[transition-state theory on r2SCAN+rVV10] OH-terminated disordered RuO₂ layer on Ru(0001) at 3.8 OH/nm², modelling native ruthenium oxide, reaction HfCl4 → HfCl3* + Cl* at a full inhibitor layer of (dimethylamino)trimethylsilane (bound by SiMe3(NMe2) + H* → SiC3H9* + C2H7N; 2.5 per nm²), less one molecule per cell,, surface cell area 1.57 nm², p = 10 Pa (remark: not checked against measurements; one patch of a glass that a learned potential made; the product can fall back, so it assumes a further step that takes 1 s; with estimated vibrations): log₁₀ of the net reaction rate per surface site (s⁻¹) at 150 °C, side reactions ignored = -5.6, log₁₀ of the net reaction rate per surface site (s⁻¹) at 250 °C, side reactions ignored = -4.1, log₁₀ of the net reaction rate per surface site (s⁻¹) at 350 °C, side reactions ignored = -3.4
[scalar-relativistic r2SCAN] an isolated pair of neutral Se and Lu atoms, lowest electronic state found, relative to the separate atoms (remark: not checked against measurements): interaction potential at an internuclear distance of 0.35 Å = 8345.5 eV, interaction potential at an internuclear distance of 0.4 Å = 5648.9 eV, interaction potential at an internuclear distance of 0.45 Å = 3964.0 eV, interaction potential at an internuclear distance of 0.5 Å = 2852.9 eV, interaction potential at an internuclear distance of 0.6 Å = 1517.3 eV, interaction potential at an internuclear distance of 0.7 Å = 834.6 eV
[transition-state theory on PBEsol with r2SCAN+rVV10's prefactor] single Cu adatom on the W_0.75Pd_0.25 top layer of W(110) (remark: not checked against measurements; the added element's arrangement is assumed; the prefactor is assumed, and may be tenfold off): Γ_ex per path for adatom exchange with a surface atom at 25 °C = 20 s⁻¹, Γ_ex per path for adatom exchange with a surface atom at 100 °C = 3200 s⁻¹, Γ_ex per path for adatom exchange with a surface atom at 250 °C = 1e+06 s⁻¹, Γ_ex per path for adatom exchange with a surface atom at 400 °C = 2.6e+07 s⁻¹
[r2SCAN ΔSCF] α-quartz silicon(IV) oxide (space group P3₂21), B interstitial (Bᵢ), charge -1, atom: O with 1 B at 1.31 Å and 1 Si at 1.78 Å, part of the defect (remark: such values missed their lab check): ΔBE(O 1s) vs. defect-free bulk = -2.40 eV, initial-state component of the oxygen 1s XPS chemical shift, referenced to the defect-free host = -1.76 eV, core-hole screening component of the oxygen 1s XPS chemical shift vs. the defect-free crystal = -0.64 eV
[PBEsol] Pca2₁ Hf₀.₅Zr₀.₅O₂ with 12.5% V on cation sites and 6.25% N on anion sites, unstressed, disorder represented by a single Hf₁₄Zr₁₄V₄O₆₀N₄ quasirandom cell (remark: not checked against measurements): lattice constant a = 5.287 Å, cell length b = 5.005 Å, lattice constant c = 5.047 Å
[r2SCAN with a full core hole] amorphous-phase InGaZnO₄, O atom (neighbours Ga at 1.90 Å (which has 5 O), In at 2.09 Å (6 O), In at 2.10 Å (5 O); 2.55 Å from the defect) at an O vacancy (charge +2; the missing O was bonded to 2 In and 1 Zn; nearest metals Zn at 2.1 Å, In at 2.2 Å, In at 2.4 Å, Ga at 3.1 Å and Ga at 3.4 Å) (remark: such values missed their lab check; a learned potential made the glass): O K-edge absorption onset shift relative to the same atom without the defect = -0.16 eV, centre-of-gravity shift of the O K-edge absorption spectrum with respect to the same atom in the defect-free cell = -0.40 eV
[HISS] self-trapped holes (a peroxide at charge +2) in amorphous In-Ga oxide (In:Ga = 1:2), on atoms within a few Å of an O site at the top of the valence band, originally bonded to Ga at 1.95 Å, In at 2.14 Å, In at 2.23 Å (remark: a learned potential made the glass; not checked against measurements, and a related check on crystals missed; one site in one model): (0/+2) charge transition level below the CBM = 1.94 eV, (0/+2) charge transition level above the VBM = 1.93 eV
[r2SCAN+rVV10 with HSE06 band edges] cubic indium monophosphide (space group F4̄3m), Mn-on-In substitution (MnIn), chemical potentials referenced to the elemental phases (remark: not checked against measurements): E_form (E_F at midgap) = 0.39 eV, favoured charge state with the Fermi energy at the middle of the band gap = -1 e